First-principles data

Task: estimate the DFT (r2SCAN) result for the vacancy–Si complex (Vac_As–Si_As) in GaAs (charge 0, C1 symmetry, local vibrational mode: the highest of 3).
Answer: isotope shift of the harmonic wavenumber (³⁰Si in place of ²⁸Si at the defect's Si) -10.9 cm-1

Task: estimate the DFT (r2SCAN) result for the Si–Ca complex (Si_Ga–Ca_Ga) in GaN (charge 0, C1 symmetry, local vibrational mode: the 2nd highest of 9, mainly a stretch of N-Si).
Answer: isotope shift of the harmonic wavenumber (³⁰Si in place of ²⁸Si at the defect's Si) -4.8 cm-1 and isotope shift of the harmonic wavenumber (¹⁵N in place of ¹⁴N at an N 1.78 Å from the defect's Si) -15.4 cm-1

Task: estimate the DFT (r2SCAN) result for the C–Al complex (C_O–Al_Hf) in ZrHfO₄ [Pc, no. 7] (polar orthorhombic phase, Hf and Zr in alternate (001) planes, charge 0, at a 3-fold site of O, C1 symmetry, local vibrational mode: the highest of 2, shared by the defect's C and Al) (remark: its lab check passed, but had no case like this).
Answer: isotope shift of the harmonic wavenumber (¹³C in place of ¹²C at the defect's C) -18.6 cm-1

Q: What does DFT (r2SCAN) give for the O–N complex (O_P–N_P) in InP (charge +1, Cs symmetry, local vibrational mode: the 2nd highest of 6) (remark: the structure may be metastable in r2SCAN)?
A: The isotope shift of the harmonic wavenumber (¹⁵N in place of ¹⁴N at the defect's N) is -13.4 cm-1.

Q: What does DFT (r2SCAN) give for the Si–Si complex (Si_C–Si_C) in 4H-SiC (4H polytype, charge 0, Cs symmetry, local vibrational mode: the 4th highest of 5, in a phonon gap) (remark: its lab check passed, but had no case like this)?
A: The isotope shift of the harmonic wavenumber (³⁰Si in place of ²⁸Si at the defect's Si) is -2.5 cm-1.